Simulation summary

TaC in Fm-3m, in shear on (001) along [110], other stresses relaxed by r2SCAN → volume change (at 1.4% shear strain) 0.0 %, volume change (at 3.5% shear strain) 0.0 %, volume change (at 7% shear strain) 0.1 %, volume change (at 10.5% shear strain) 0.1 %, volume change (at 14% shear strain) 0.2 %, volume change (at 17.5% shear strain) 0.4 %
fluorinated wurtzite ZnO(101̄0) with 11.9 F/nm², ligand transfer F* + B(OCH3)3 → OCH3* + BF(OCH3)2, which hands OCH3 to a top Zn atom (originally bonded to 4 F and 1 O), 1.34 nm² slab cell by r2SCAN+rVV10 (remark: the surface is metastable, as it has a lower form) → length of the new O-Zn bond in the product 1.94 Å
HfO₂ (hafnium dioxide) in No. 29, Y_Hf defect, charge +1, spin 1, about C1 symmetry, nucleus: Hf with 7 O at 2.05 to 2.21 Å, 4.2 Å from the atom with the most spin by DD-PBE0 on HSE06 geometries (remark: a lower, rearranged state exists; the defect's images may have set the spin's place; the electron may be partly the host's own) → net spin on the atom (in its Voronoi cell) -0.018 electrons
Si₂N₂O (disilicon dinitride oxide) in No. 36, Mn_Si defect, net spin moment: 3 μB for charge 0, 4 μB for charge -1 by DD-r2SCAN (remark: such values missed their lab check) → relaxation energy (charge 0, from the geometry of charge -1) 0.94 eV, Huang Rhys factor (charge 0, from the geometry of charge -1) 15, effective phonon energy (charge 0, along the 0/-1 configuration coordinate) 54 meV, relaxation energy (charge -1, from the geometry of charge 0) 1.06 eV, Huang Rhys factor (charge -1, from the geometry of charge 0) 17, effective phonon energy (charge -1, along the 0/-1 configuration coordinate) 54 meV
Cl-modified MgO(100) (O → 2 Cl, 0.7 per nm²), initially bare, recoil ejection of Mg from the surface, θ = 0° kick along the outward normal to Mg, 12.66 eV, anchored by 4 Mg-O and 1 Mg-Cl bonds, 2.45 Å below the highest atom, 1.41 nm² cell, 0 K, single trajectory by r2SCAN molecular dynamics → rise of the Mg (at 52.71 fs) 3.54 Å, rise of the Mg (at 67.03 fs) 4.07 Å, rise of the Mg (at 80.79 fs) 4.51 Å
3-atom Sb cluster supported on H-covered Ru(0001) (one full layer of H, all in fcc hollows), lowest-energy geometry found, no chemical reaction with the support by PBEsol (remark: the same calculation in r2SCAN+rVV10 missed its lab check; includes the adatoms' reaction with the surface's H) → binding energy per atom against isolated adatoms (positive if bound) -0.04 eV, energy to detach one atom as an isolated adatom -0.11 eV
vapor-phase reaction Cp₂WH₂ + TiCl₄ ⟶ Cp₂W(H)Cl + TiHCl₃ by transition-state theory with Eckart tunneling on ωB97M-V//ωB97X-D3(BJ) (remark: not checked against measurements) → log10 of the rate constant in cm³ molecule⁻¹ s⁻¹ (100 °C, high-pressure limit) -27.7, log10 of the rate constant in cm³ molecule⁻¹ s⁻¹ (200 °C, high-pressure limit) -25.1, log10 of the rate constant in cm³ molecule⁻¹ s⁻¹ (300 °C, high-pressure limit) -23.4, log10 of the rate constant in cm³ molecule⁻¹ s⁻¹ (400 °C, high-pressure limit) -22.2
O diffusing along the (101̄2)[12̄10] STGB of hcp Ti by r2SCAN (remark: this method missed its lab check; the host has moments that may be an artifact; not relaxed in its magnetic state) → migration barrier of the interstitial O (along [1-210]) 1.49 eV, migration barrier of the interstitial O (along [10-1-1]) 1.81 eV
the second intermediate in the aqueous cleavage of the Si-N bond of Si(NH2)2(OH)-NHSiH3 (a cluster model of silicon nitride) by HF, 2 further explicit waters, etchant at 1 mol/L, associative path; at this point: adduct by ωB97M-V/SMD//B3LYP-D4 → Si-N Wiberg bond order (bond to the leaving group) 0.77, intrinsic atomic orbital charge on the central Si 1.79 e, intrinsic atomic orbital charge on the leaving N -1.18 e
bare molybdenum (110) substrate, band of the rock of CH3 bonded to N (the 2nd highest in wavenumber of 4 such; one mode per cell) at the reacting site after the step SiMe3(NMe2) → SiMe3* + NMe2*, 1.1 nm² per periodic cell by rev-vdW-DF2 (remark: not checked against measurements; the product may have lower forms) → infrared intensity (per cell, field normal to the surface) 0.0 km/mol
rutile TiO2 in P42/mnm, Al on Ti's site next to Mg on Ti's site, charge 0, spin 1/2, about C1 symmetry by r2SCAN on HSE06 geometries (remark: a lower, rearranged state exists) → net spin on all the Al atoms -0.01 electrons, net spin on all the Mg atoms 0.01 electrons, net spin on all the O atoms 1.02 electrons, net spin on all the Ti atoms -0.03 electrons
wurtzite BeO in P63mc, Na on Be's site by DD-RSH-CAM → distance from the Na atom to its nearest neighbour, O (charge -1) 1.98 Å, displacement of the Na atom from the lattice site (charge -1) 0.03 Å